DFT results

With r2SCAN+rVV10, we obtain for SbAsTeSe2 in R3m an average volume of antimony atoms by Bader partitioning of 22.0 Å³, an average volume of arsenic atoms by Bader partitioning of 19.9 Å³, an average volume of tellurium atoms by Bader partitioning of 34.7 Å³ and an average volume of selenium atoms by Bader partitioning of 28.8 Å³. With r²SCAN, we obtain for LaMg2Ag4 intermetallic in I4/mmm (remark: metallic, and in good metals electrons carry most of the heat) an electronic heat conductivity λe at room temperature by the Wiedemann–Franz–Lorenz law of 37 W/m-K, a bulk/shear modulus ratio of 2.70, a longitudinal acoustic velocity of 3.85 km s⁻¹, a sound velocity vT (shear mode) of 1.92 km s⁻¹, a Debye-averaged speed of sound of 2.15 km s⁻¹, a Debye temperature of 233 K and a minimum lattice thermal conductivity of 0.56 W/m-K. With r²SCAN, we obtain for Ta2O3(TeO3)2 in P21/c a B0 of 53 GPa. Calculations on MnFeZn2 intermetallic in Cmmm with r²SCAN yield a L* of 78, an a* of 1, a CIELAB b* of 6 and a CIELAB chroma C* of 6.